Compound & Symmetry & System & Functional & Vertical shift from the bulk lattice site (positive towards the vacuum) [Å] & Lateral atomic relaxation from the bulk-truncated position [Å] & Bader effective charge Q [e] & Nearest-neighbour Cu-Cu distance [Å] \\
\hline
CuAl2 & I4/mcm & (100) surface, C16 structure, 18.0 Å slab, relaxed in the 1×1 cell, a cut that shares one atomic plane's atoms between the two sides, with Al outermost on both sides, on one of the slab's two faces, for the Cu atom 1.66 Å below the outermost atom & r²SCAN & 0.06 & 0.03 & -1.68 & 2.403 \\